Simulation summary

CsLiO$_8$BrCl (R3m, rhombohedral) | r2SCAN meta-GGA | electron effective mass m* 0.95 m_e
SrCaNI (R$\bar{3}$m, rhombohedral) | BEEF-vdW | electron effective mass m* 0.27 m_e
C$_8$H$_{18}$N$_2$Te$_4$ (C2/m, monoclinic) | r2SCAN+D3(BJ) | electron effective mass m* 1.29 m_e
C4H8N12O6 (P21/c) | r2SCAN+D3(BJ) | electron effective mass m* 3.37 m_e
Sr10N4SeS3 (P1) | SCAN | electron effective mass m* 0.31 m_e
AsNi$_2$GaO$_6$ (R3, rhombohedral) | HSE06 hybrid DFT | electron effective mass m* 0.35 m_e
ZrTiO$_4$ (Pmmm, orthorhombic), -2.4% strain applied along the [010] axis | r2SCAN meta-GGA (remark: doubtful) | electron effective mass m* 0.96 m_e
LiNbO3-type ZnGeO$_3$, pressure: 3 GPa | TASK | electron effective mass m* 0.29 m_e
C$_6$H$_{10}$S$_6$ (C2, monoclinic), pressure: 6 GPa | rVV10 | electron effective mass m* 1.46 m_e
Ba$_2$ZnF$_6$ (I4/mmm, tetragonal), (110)-plane biaxial strain: -3%, cell clamped out of plane | DFT (PBEsol) | electron effective mass m* 0.57 m_e
Pd2TeSeO6 (Cm), +1% uniaxial strain along [010] | HSE06 hybrid DFT | electron effective mass m* 0.84 m_e
Mg2SeTe (Cm), Cm order | r2SCAN meta-GGA | electron effective mass m* 0.23 m_e
C$_{10}$H$_{14}$O$_4$Pt (P$\bar{1}$, triclinic), pressure: 1.5 GPa | r2SCAN+rVV10 | electron effective mass m* 2.20 m_e
MgCdC$_2$N$_4$ (R$\bar{3}$m, rhombohedral) | mBEEF | electron effective mass m* 0.87 m_e
β-tetrathiafulvalene (C$_6$H$_4$S$_4$) | HSE06+D3 (remark: doubtful) | electron effective mass m* 2.67 m_e
Hg$_2$CrAl$_3$O$_8$ (R$\bar{3}$m, rhombohedral) | PBEsol+U | electron effective mass m* 0.23 m_e
BaSrTl$_4$Se$_4$ (P2/m, monoclinic), same cell size and shape as BaSrTl$_4$S$_4$ | r2SCAN+rVV10 | electron effective mass m* 0.41 m_e
SnSiO$_3$ (R3m, rhombohedral) | r2SCAN+SOC | electron effective mass m* 0.33 m_e
K3Rb3H4Cl2 (C2) | r2SCAN+D4+SOC | electron effective mass m* 0.64 m_e
alpha-B, +1.6% strain along the [11$\bar{2}$0] axis, no transverse cell relaxation | HSE06 hybrid DFT (remark: doubtful) | electron effective mass m* 0.65 m_e; vs experiment: unstrained B (β-rhombohedral, R-3m): electron mass = 4.5 m_e
AgAlGeS$_4$ (I$\bar{4}$, tetragonal), -1% strain applied along the [001] axis | DFT (PBEsol) | electron effective mass m* 0.34 m_e
CaTiCl5 (C2/c) | r2SCAN meta-GGA (remark: doubtful) | electron effective mass m* 3.45 m_e
BeZnSn$_2$As$_4$ (I$\bar{4}$, tetragonal) | PBEsol+D3 | electron effective mass m* 0.03 m_e
Na$_2$SiMoN$_4$ (I$\bar{4}$, tetragonal) | r2SCAN-L | electron effective mass m* 1.48 m_e
C$_7$H$_3$ClN$_2$O$_2$ (P$\bar{1}$, triclinic), pressure: 1.5 GPa | r2SCAN+D3(BJ) (remark: doubtful) | electron effective mass m* 7.51 m_e
tetradymite-type Bi$_2$Se$_2$Te, +4.5% (11$\bar{2}$0) biaxial strain | r2SCAN+D3(BJ) | electron effective mass m* 0.17 m_e
SrCaPb$_4$O$_{10}$ (P1, triclinic) | DFT (PBEsol) | electron effective mass m* 0.33 m_e
Ga$_3$Al$_5$Sb$_7$As (R3m, rhombohedral) | BEEF-vdW (remark: doubtful: the gap is so narrow that the bands may be inverted) | electron effective mass m* 0.04 m_e
HMnOI (Pmc2$_1$, orthorhombic), (010)-plane biaxial strain: -3%, cell clamped out of plane | r2SCAN meta-GGA | electron effective mass m* 0.36 m_e
NaLiZnTe$_2$ (P3m1, trigonal) | r2SCAN meta-GGA | electron effective mass m* 0.15 m_e
SNF$_3$ (Pnma, orthorhombic), pressure: 6 GPa | r2SCAN meta-GGA | electron effective mass m* 0.73 m_e
Ag$_3$NbO$_4$ (I$\bar{4}$2m, tetragonal) | mBJ | electron effective mass m* 0.65 m_e